## Cu3AsSeS3 (Cm, #8)
r2SCAN + spin-orbit coupling results
remark: The undoped crystal's own electrons and holes change the coefficient by 10 μV/K or more up to 10²⁰ per cm³ at 300 K, up to 10²¹ at 600 K and up to 10²¹ at 900 K, and the second set's often at heavier doping and lower temperature too. Those values hang on the overlap, and on giving electrons and holes the same relaxation time. r2SCAN can close a real gap. HSE06 gives these bands a gap of 0.39 eV
σ3/τ (undoped, 300 K): 12 ×10¹⁸ per Ω m s
σ3/τ (undoped, 600 K): 16 ×10¹⁸ per Ω m s
σ3/τ (undoped, 900 K): 20 ×10¹⁸ per Ω m s

## cubic trivanadium silicide
r2SCAN results
remark: without LO-TO splitting
maximum zone-center phonon frequency (no LO-TO splitting): 350 1/cm

## Sr2RhTaO6 (I4/m, #87), holes in the valence band
HSE06 + spin-orbit coupling results
Seebeck coefficient (1e+18 cm⁻³ doping, 600 K): 806 uV/K
Seebeck coefficient (1e+19 cm⁻³ doping, 600 K): 608 uV/K
Seebeck coefficient (1e+20 cm⁻³ doping, 600 K): 410 uV/K
Seebeck coefficient (1e+21 cm⁻³ doping, 600 K): 218 uV/K

## Sr3TiO5 (I4/mcm)
r2SCAN results
percent change in lattice parameter a per 1% change in volume: 0.40
percent change in lattice parameter c per 1% change in volume: 0.20

## La3Pd4Zn4 (Immm, #71)
r2SCAN results
vibrational contribution to the free energy at 50 K: 19 meV/atom
vibrational contribution to the free energy at 100 K: 12 meV/atom
vibrational contribution to the free energy at 200 K: -16 meV/atom
vibrational contribution to the free energy at 298 K: -56 meV/atom
vibrational contribution to the free energy at 600 K: -223 meV/atom
vibrational contribution to the free energy at 1000 K: -505 meV/atom

## Ti3O3N2 (Cmcm, #63), mobile electrons
r2SCAN + spin-orbit coupling results
Seebeck coefficient (1e+18 cm⁻³ doping, 900 K): -730 uV/K
Seebeck coefficient (1e+19 cm⁻³ doping, 900 K): -532 uV/K
Seebeck coefficient (1e+20 cm⁻³ doping, 900 K): -336 uV/K
Seebeck coefficient (1e+21 cm⁻³ doping, 900 K): -151 uV/K

## Ca3Se2S (P-3m1, #164)
r2SCAN+rVV10 results
remark: without LO-TO splitting
maximum zone-center phonon frequency (no LO-TO splitting): 293 1/cm

## Y2TiVO6 (P21/c, #14)
r2SCAN+U results
√⟨u²⟩ per Cartesian component for Y at 298 K: 0.070 Å
√⟨u²⟩ per Cartesian component for Ti at 298 K: 0.061 Å
√⟨u²⟩ per Cartesian component for V at 298 K: 0.058 Å
√⟨u²⟩ per Cartesian component for O at 298 K: 0.077 Å

## pyrite-type platinum diphosphide, holes in the valence band
r2SCAN + spin-orbit coupling results
Seebeck coefficient (1e+18 cm⁻³ doping, 300 K): 536 uV/K
Seebeck coefficient (1e+19 cm⁻³ doping, 300 K): 340 uV/K
Seebeck coefficient (1e+20 cm⁻³ doping, 300 K): 158 uV/K
Seebeck coefficient (1e+21 cm⁻³ doping, 300 K): 42 uV/K

## chalcopyrite cadmium silicon arsenide, temp. 300 K
r2SCAN results
median mean free path of heat carriers: 250 nm
κ-weighted median phonon speed: 2.3 km s⁻¹
median relaxation time τ of the heat carriers: 89 ps

## lanthanum dititanate pyrochlore, mobile electrons
HSE06 + spin-orbit coupling results
Seebeck coefficient (1e+18 cm⁻³ doping, 900 K): -791 uV/K
Seebeck coefficient (1e+19 cm⁻³ doping, 900 K): -593 uV/K
Seebeck coefficient (1e+20 cm⁻³ doping, 900 K): -398 uV/K
Seebeck coefficient (1e+21 cm⁻³ doping, 900 K): -220 uV/K

## rhodium diarsenide (RhAs2) (P21/c, #14)
r2SCAN results
upper limit of the phonon spectrum: 298 1/cm
frequency of the highest longitudinal optical (LO) mode at the Γ point: 298 1/cm
phonon band centre: 202 1/cm
θD (from mean phonon frequency): 387 K
largest gap in the vibrational density of states (VDOS): 0 1/cm
zero-point energy (ZPE): 37.5 meV/atom

## BiFeSbO6 (P-3, #147), temp. 300 K
r2SCAN+U results
median mean free path of heat carriers: 68 nm
κ-weighted median phonon speed: 2.8 km s⁻¹
median relaxation time τ of the heat carriers: 21 ps

## Ca2TaWN5 (Cmc21, #36), temp. 600 K
r2SCAN results
median group speed of heat-carrying modes in the direction of best heat conduction: 2.2 km s⁻¹
κ-weighted median phonon lifetime for transport along the most conductive direction: 1.5 ps

## MgCd4S5 (R3m)
r2SCAN+rVV10 and r2SCAN results
remark: signs depend on the cell's orientation
piezoelectric charge coefficient d15: 6.8 pC/N
piezoelectric charge coefficient d22: 5.7 pC/N
piezoelectric charge coefficient d31: 3.8 pC/N
piezoelectric charge coefficient d33: -7.7 pC/N

## Ca5Nb4O15 (P-3m1, #164), mobile electrons
r2SCAN + spin-orbit coupling results
Seebeck coefficient (1e+18 cm⁻³ doping, 300 K): -613 uV/K
Seebeck coefficient (1e+19 cm⁻³ doping, 300 K): -420 uV/K
Seebeck coefficient (1e+20 cm⁻³ doping, 300 K): -257 uV/K
Seebeck coefficient (1e+21 cm⁻³ doping, 300 K): -122 uV/K